Calculated properties

Task: estimate the DFT-r2SCAN result for a Si vacancy with added 4 H near the interface of SiO2 on 4H-SiC(11-20) (2.3 Å from interface 1, 4H-SiC side) (remark: one site in one model; this method missed its lab check).
Answer: C-H bond length (charge state 0) 1.078 Å, harmonic C-H stretch wavenumber (charge state 0) 3222 cm-1, anharmonic C-H stretch wavenumber (charge state 0) 3111 cm-1, harmonic C-D stretch wavenumber (charge state 0) 2365 cm-1 and anharmonic C-D stretch wavenumber (charge state 0) 2305 cm-1